Computed values

[rev-vdW-DF2] H penetration TS at Al3Ta(110) (Al-terminated), 1.4 H atoms/nm², between its most stable site up to 2.15 Å deep and that 2.15 to 5 Å deep: max. host atom displacement = 0.37 angstrom, energy penalty for host lattice deformation = 0.34 eV
[rev-vdW-DF2] S at a subsurface interstitial site of Ru(10-11), 1.5 S atoms/nm², most stable site 2.15 to 4.3 Å deep (remark: a host atom moved far off its site): max. host atom displacement = 1.49 angstrom, energy penalty for host lattice deformation = 4.01 eV
[rev-vdW-DF2] atomic N on the Al/Ni-terminated NiAl(110) surface, the most weakly bound atom of an adsorbed layer of 10.0 N atoms/nm² (7 per cell), with the others left on the surface, most stable site (remark: the layer reconstructs the surface, and other reconstructions may be lower; metastable, as a structure with a displaced host atom lies over 1 eV lower): largest N-induced displacement of a host atom (all N atoms in the cell combined) = 2.20 angstrom, host-lattice strain energy per cell due to all N atoms = 6.30 eV
[rev-vdW-DF2] atomic P on the Mo/Si-terminated tetragonal MoSi2(110) surface, 1.9 P atoms/nm², most stable site: max. host atom displacement = 0.13 angstrom, energy penalty for host lattice deformation = 0.17 eV
[rev-vdW-DF2] subsurface interstitial Cl under the Sc-terminated ScSi(010) surface, axes c < a < b, 1.7 Cl atoms/nm², most stable site 2.15 to 4.3 Å deep (remark: metastable, as a structure with a displaced host atom lies over 1 eV lower): max. host atom displacement = 0.30 angstrom, energy penalty for host lattice deformation = 1.31 eV
[rev-vdW-DF2] subsurface interstitial F under the Al/Co-terminated CoAl(110) surface, the most weakly bound atom of an adsorbed layer of 10.3 F atoms/nm² (7 per cell), with the others left on the surface, most stable site 2.15 to 4.3 Å deep: largest F-induced displacement of a host atom (all F atoms in the cell combined) = 0.51 angstrom, host-lattice strain energy per cell due to all F atoms = 2.68 eV
[rev-vdW-DF2] subsurface interstitial C under the Si-terminated ZrSi2(021) surface, axes c < a < b, 1.6 C atoms/nm², most stable site up to 2.58 Å deep (remark: a host atom moved far off its site): max. host atom displacement = 1.46 angstrom, energy penalty for host lattice deformation = 1.85 eV
[rev-vdW-DF2] C_ad on the (0001) face of Ti, 1.9 C atoms/nm², most stable site (remark: magnetic, but relaxed without spin): max. host atom displacement = 0.81 angstrom, energy penalty for host lattice deformation = 0.91 eV